rev-vdW-DF2 predicts that the band of the bend of OH bonded to two Al (mixed with the wag of CH2 bonded to C and Ru; the 2nd highest in wavenumber of 3 such; one mode per cell) at the reacting site after the step Ru(dmbd)(CO)3 → Ru(dmbd)(CO)2* + CO (dmbd = 2,3-dimethylbutadiene) on hydroxylated α-Al$_2$O$_3$(0001) with a bridging OH density of 15.3 nm⁻² (1.4 nm² surface cell) (remark: such values missed their lab check in r2SCAN+rVV10; the product may have lower forms) has a vibrational frequency in the harmonic approximation of 827 1/cm.
a mean-field microkinetic model on RPBE//rev-vdW-DF2 (worse than guessing on published processes) predicts that thermal ALD of RuAl on Al/Ru-terminated RuAl(110) from RuCp2, then Al(C2H5)3 (doses: 10 Pa for 2 s then 100 Pa for 10 s, with 5 s purges) (remark: this model missed its lab check; the model has no sink for the precursor's carbon, so any that stays limits growth; no growth of RuAl, with solid C favoured; that may be false, as this functional puts deposition too far uphill; not yet steady) has a net growth per cycle (GPC) of Al at 300 °C of 0.030 atoms/nm², a net growth per cycle (GPC) of Ru at 300 °C of 0.00 atoms/nm², a net growth per cycle (GPC) of Al at 400 °C of 0.012 atoms/nm² and a net growth per cycle (GPC) of Ru at 400 °C of 0.00 atoms/nm².
HSE06-D3(BJ)//r2SCAN+rVV10 predicts that the reaction Hf* + 4 F* + HCl(g) → Hf vacancy + HfF3Cl(g) + HF(g) at a top Hf atom (originally bonded to 6 F; already out on the surface, 6.3 Å from its lattice site) on fluorinated monoclinic HfO2(-111), with 18.3 F per nm² (in a rebuilt form of the surface, 1.31 nm² cell) (remark: r2SCAN+rVV10 missed its lab check on which materials etch; the surface has many rebuilt forms, and lower ones may exist; the surface is metastable, as it has a lower form) has an energy change of the overall reaction per etched atom of 2.58 eV.
ωB97M-V/SMD//B3LYP-D4 gives F⁻-mediated scission, with NH$_4$⁺ present, of the Ge-Ge σ bond in Ge(OH)$_3$-GeH$_3$ in water (cluster model of germanium) (3 additional explicit water molecules, 1 M preassociated etchant, associative pathway) (remark: this method missed its lab check; ωB97M-V's barriers for Ge and SiGe are far above those from measured etch rates) a gas-phase electronic contribution to the activation free energy at 25 °C of 25.5 kJ mol⁻¹, a continuum solvation term of the activation Gibbs energy ΔG‡ at 25 °C of 51.4 kJ mol⁻¹, a ZPE contribution to ΔG‡ at 25 °C of -3.0 kJ mol⁻¹, a ΔH$_{therm}$ contribution to ΔG‡(25 °C) of -3.9 kJ mol⁻¹ and an entropy term (-TΔS) of the free energy barrier at 25 °C of 63.6 kJ mol⁻¹.
DD-PBE0 predicts that an interstitial H atom in amorphous InGaSnZnO of composition In:Ga:Sn:Zn = 2:1:1:2 (145-atom cell, configuration 2) (remark: a learned potential made the glass; the activation energy is too high, to judge by measurements on In-Ga-Zn oxides) has an E$_m$ (long-range, from the deepest site), q = +1 of 1.34 eV.
HSE06-D3(BJ)//r2SCAN+rVV10 gives a neutral In atom on Si's site in H-terminated Si(001)-(2×1) (cell area 2.36 nm²) (remark: its electronic state is in doubt; its k-points omit Γ, so the gap may be too wide) a calculated slab band gap including surface states, with In in the sixth atomic layer of 0.38 eV, a highest occupied level of the slab (with In in the sixth atomic layer, relative to vacuum) of -5.18 eV, a lowest unoccupied level of the slab (with In in the sixth atomic layer, relative to vacuum) of -4.80 eV, a calculated gap of the thin slab with its surface states (with In in the ninth atomic layer) of 0.35 eV, a highest occupied level of the slab (with In in the ninth atomic layer, relative to vacuum) of -5.12 eV and a lowest unoccupied level of the slab (with In in the ninth atomic layer, relative to vacuum) of -4.77 eV.
DFT-HSE06 predicts that O interstitial near the amorphous HfO$_2$/amorphous SiO$_2$ interface (host a-HfO$_2$, depth from interface 1: 5.3 Å, bonded neighbors: 2 O at q = +2, 3 Hf at q = -2) (remark: one site in one model; a metastable level; the defect moves or rebonds away from this site; this method missed its lab check; includes rebonding) has a charge transition level above the a-HfO$_2$ VBM for -1 → -2, at the fixed geometry of the initial charge state of 3.17 eV, a lattice relaxation energy following the vertical -1 → -2 transition of 1.90 eV, a charge transition level above the a-HfO$_2$ VBM for -2 → -1, at the fixed geometry of the initial charge state of 0.04 eV, a lattice relaxation energy following the vertical -2 → -1 transition of 1.23 eV and a mass-weighted structural difference between the equilibrium geometries in charge states -1 and -2 of 9.4 amu^½ Å.
TASK predicts that an H interstitial near the Al$_2$SiO$_5$/GaN(0001) interface (amorphous Al$_2$SiO$_5$ side of interface 2, 2.8 Å in, GaN N face (000$\bar{1}$), bonds to 1 O when q = +1, to 1 Al when q = -1) (remark: one site in one model; its depth differs with its charge; the same calculation in HSE06 missed its lab check) has an effective electron correlation energy, U_eff, of the defect in charge state 0 of -4.08 eV.
DFT-HSE06 predicts that the (Sn$_{C}$ + V$_{C}$) complex in cubic C [No. 227] (charge +1, spin 1/2, about C2h symmetry, nucleus: Sn with 6 C at 2.09 to 2.10 Å, part of the defect, 2.09 Å from the atom with the most spin) (remark: the isotropic part lacks core polarization) has an isotropic ¹¹⁹Sn hyperfine coupling constant A$_{iso}$ of 1141 MHz and an anisotropic ¹¹⁹Sn hyperfine coupling constant b (A∥ = a + 2b) of -18.8 MHz.
PBE0-D3(BJ) on r2SCAN+rVV10 geometries predicts that one Ar atom in vitreous GeO$_2$ (lowest-energy solute site in one amorphous cell, centred 2.87 Å from the nearest atom of the solute-free host, minimum solute–host separation r(Ar–O) = 2.99 Å) (remark: not checked against measurements; a learned potential made the glass) has an energy of solution from the gas phase (negative if energetically favourable) of -0.14 eV.
r2SCAN+rVV10//rev-vdW-DF2 predicts that dissociation of adsorbed SiH$_2$Cl$_2$ into SiH$_2$Cl* and Cl* on the Ru/Si-terminated (110) surface of CsCl-type RuSi at an extra Si precoverage of 14.4 nm⁻² (supercell area of 0.97 nm²) (remark: the same calculation in rev-vdW-DF2 missed its lab check on clean surfaces' barriers; the surface itself rearranges) has an E$_{TS}$ − E(separately adsorbed products) of 1.38 eV.
binary-encounter-Bethe (BEB) theory on G0W0 levels//ωB97X-D3(BJ) predicts that gaseous Rh(EtCp)(CO) (name: carbonyl(ethylcyclopentadienyl)rhodium) (remark: not checked against measurements; a ground state's spin is unsure) has a total EI cross section (50 eV) of 26.9 Å², a total EI cross section (70 eV) of 28.3 Å², a total EI cross section (100 eV) of 27.7 Å², a total EI cross section (200 eV) of 22.2 Å², a total EI cross section (500 eV) of 13.1 Å² and a total EI cross section (1000 eV) of 8.00 Å².
DFT-r2SCAN predicts that (111) cleavage through a layer of substitutional Ti on Ir sites in cubic Ir [No. 225] (Ti coverage 3.91 atoms nm⁻² or 1 per 4 primitive 1×1 cells, no net cell charge, cleavage through a 2.22 Å interlayer gap) has a rigid separation energy in the large-separation limit of 5.457 J/m2.
transition-state theory on RPBE with r2SCAN+rVV10's prefactor predicts that a single adatom of Pd at a step of type A (square microfacet) on Ag(111) (remark: the same calculation in r2SCAN+rVV10 missed its lab check on barriers; the prefactor is assumed, and may be tenfold off; only a scale, as the barrier is under 3 kT) has an interlayer mass-transport rate per path, exchange mechanism, downward, at 400 °C of 1e+11 s⁻¹.
DFT-r2SCAN predicts that a freestanding 0.65 nm (11$\bar{2}$0) film of hexagonal MoP [No. 187] (slab of 4 atomic layers, ordered H adlayer (5.6 atoms/nm²) on the top surface, 300 K, transport along [0001]) (remark: not checked against measurements; magnetic here, unlike the bulk, perhaps spuriously; functionals differ widely on its moments) has a Sharvin conductance per unit width of 3.91 G₀/nm, a ballistic electrical conductance divided by cross-section area of 0.468 ×10¹⁵ S/m², a (G$_{bal}$/A)/(G$_{bal}$/A)_bulk of 0.637, a σ/σ$_{bulk}$ (same constant τ) of 0.365, a relative contribution of the majority spin channel to the total ballistic conductance of 50 % and a G$_{bal}$/G$_{bal}$,clean along the same crystal direction of 0.837.
r2SCAN+rVV10 predicts that a 6-atom Sb nanocluster on W(110) with O occupying threefold hollows in a (2×1) superstructure at 50% of a monolayer (most stable structure located, not reacted with the substrate) (remark: this method missed its lab check; a larger cell may hold a lower, longer shape; the flat form isn't level) has an energy to split into supported clusters of 4 and 2 atoms of -0.12 eV.